| Crystal | Symmetry | System | Functional | Remark | Formation energy E_f [eV] |
|---|---|---|---|---|---|
| W2SSe3 | P3m1 | neutral Se vacancy (site 1 of 3), 24-atom cell, from the pure elements | MACE-MPA-0+D3(BJ) (machine-learned potential) | - | 2.8 |
| ordered Si0.5Ge0.5 | #12 | neutral H interstitial defect (H_i), 36-atom supercell, Si-rich conditions | SevenNet-0 (machine-learned potential) | - | 0.7 |
| YLuB4C4 | #83 | neutral C self-interstitial (C_i), 40-atom simulation cell, with respect to the elemental phases | SevenNet-l3i5 (machine-learned potential) | - | 3.2 |
| ordered KCl0.6Br0.4 | #12 | neutral K self-interstitial (K_i), 30-atom simulation cell, with respect to the elemental phases | DFT (PBE) | doubtful | 2.3 |
| GeSn3O8 | P2/m | neutral Sn vacancy (site 1 of 2), 48-atom cell, from the pure elements | DFT (PBE) | doubtful: it includes the strain energy of another functional's geometry | 11.9 |
| beta-silicon nitride | #176 | neutral N-on-Si antisite (NSi), 28-atom supercell, N-rich conditions | MACE-MPA-0 (machine-learned potential) | - | 7.6 |
| gallium phosphide (GaP) | #166 | neutral Ga vacancy (VGa), 28-atom supercell, Ga-rich conditions | DFT (PBE) | - | 2.8 |
| Ir3Te4Se4 | #2 | neutral Ir-on-Te antisite (IrTe) (site 2 of 2), 33-atom simulation cell, with respect to the elemental phases | PET-OMAD-S (machine-learned potential) | - | 2.3 |
| InGaAl2Sb4 | #121 | neutral In-on-Al antisite (InAl), 32-atom simulation cell, with respect to the elemental phases | DFT-LDA | - | 0.2 |
| ordered NbAs0.5P0.5 | #8 | neutral As vacancy (VAs) (site 2 of 3), 36-atom simulation cell, with respect to the elemental phases | r2SCAN meta-GGA | doubtful: it includes the strain energy of another functional's geometry | 3.9 |
| TiNiGe | #62 | neutral Ge vacancy (VGe), 24-atom simulation cell, with respect to the elemental phases | DFT-LDA | doubtful: it includes the strain energy of another functional's geometry | 4.0 |
| BiIn2SbTe6 | - | neutral In-on-Te antisite (InTe) (next to 2 Bi and 1 In) in a sheet, 20-atom simulation cell, with respect to the elemental phases | PBEsol+D3(BJ) | doubtful: it includes the strain energy of another functional's geometry | 1.5 |
| MoVS2Se2 | #187 | neutral Se vacancy (Vac_Se), 24-atom simulation cell, with respect to the elemental phases | DFT-LDA | doubtful: it includes the strain energy of another functional's geometry | 2.9 |
| InAlPSb | #25 | neutral P vacancy (VP), 32-atom simulation cell, with respect to the elemental phases | MACE-MPA-0+D3(BJ) (machine-learned potential) | - | 2.0 |
| InAl2GaO6 | #146 | neutral In vacancy (VIn), 40-atom simulation cell, with respect to the elemental phases | DFT (PBE) | - | 7.4 |
| NbWSe4 | P-6m2 | neutral Se vacancy (next to 3 Nb), 24-atom cell, from the pure elements | rev-vdW-DF2 | - | 2.4 |
| ScGa2AlO6 | #146 | neutral Al-on-Sc antisite (AlSc), 40-atom simulation cell, with respect to the elemental phases | DFT (PBEsol) | - | 1.4 |
| WMoSSe3 | P3m1 | neutral W-on-Mo antisite, 24-atom cell, from the pure elements | PBE+D3(BJ) | - | 0.2 |
| stishovite (silica) | #136 | neutral Si vacancy (VSi), 24-atom supercell, O-rich conditions | r2SCAN meta-GGA | doubtful: it includes the strain energy of another functional's geometry | 6.5 |
| calcium iodide (CaI2) | #58 | neutral H interstitial defect (H_i), 24-atom supercell, Ca-rich conditions | r²SCAN+rVV10 | doubtful: it includes the strain energy of another functional's geometry | 2.1 |
| ordered Hf0.75Ti0.25N | #221 | neutral N vacancy (VN) (next to 4 Hf and 2 Ti), 32-atom simulation cell, with respect to the elemental phases | SevenNet-l3i5 (machine-learned potential) | - | 2.8 |
| SrAu2O4 | #88 | neutral Au self-interstitial (Au_i), 28-atom simulation cell, with respect to the elemental phases | optB88-vdW | doubtful: it includes the strain energy of another functional's geometry | 5.4 |
| Si2SnGe | Pmm2 | neutral Sn vacancy (site 1 of 2), 24-atom cell, from the pure elements | DFT (PBEsol) | - | 1.8 |
| InGa3Se3S | #156 | neutral Se vacancy (VSe) (site 3 of 3), 32-atom simulation cell, with respect to the elemental phases | PBE+D3(BJ) | - | 2.9 |
| BiSb3SeTe5 | #8 | neutral Te vacancy (VTe) (site 4 of 5), 30-atom simulation cell, with respect to the elemental phases | PBE+D3(BJ) | - | 1.7 |
| Li5ScN2Te | P4/mmm | neutral Li vacancy (10-fold site), 36-atom cell, from the pure elements | PET-OMat-S (machine-learned potential) | - | 2.4 |
| MgZn5Se3Te3 | #156 | neutral H interstitial defect (H_i), 36-atom simulation cell, with respect to the elemental phases | PET-OMat-S (machine-learned potential) | - | 0.9 |
| ordered In0.5Al0.5N | #166 | neutral In-on-Al antisite (InAl), 28-atom simulation cell, with respect to the elemental phases | WC | doubtful: it includes the strain energy of another functional's geometry | 3.6 |
| Al2NP | #156 | neutral Al self-interstitial (Al_i), 36-atom simulation cell, with respect to the elemental phases | DFT (PBE) | - | 1.7 |
| SnSiGeO6 | #1 | neutral H interstitial defect (H_i), 27-atom simulation cell, with respect to the elemental phases | PBE+D3(BJ) | doubtful: it includes the strain energy of another functional's geometry | 0.0 |
| ordered Ge0.5Sn2.5N4 | #216 | neutral Ge-on-Sn antisite (GeSn) (4-fold site), 28-atom simulation cell, with respect to the elemental phases | DFT (PBEsol) | - | 0.0 |
| Si7Ge | P-43m | neutral Ge vacancy, 32-atom cell, Ge-rich | r2SCAN meta-GGA | - | 4.1 |